Simulation summary

Crystal, Space group, Case, Functional, Remark, Result
phenacite-type Ge3N4, -, -, DFT-LDA, -, volume 12 Å3/atom
HfTi2N3, "P-3m1, no. 164", "(10-10) facet, 5.4 Å thick film", GGA-PBE, -, density of states within about 0.2 eV of the Fermi energy 0.527 states/eV per atom
α-ThSi2-type LaSi2, I41/amd, -, r²SCAN, -, density of states within about 0.4 eV of the Fermi energy 0.434 states/eV per atom
Cu4Al3, "C2/m, no. 12", "(100) facet, 8.4 Å thick film", PW91, doubtful: it includes the strain energy of another functional's geometry, surface energy per unit area 1.5 J m-2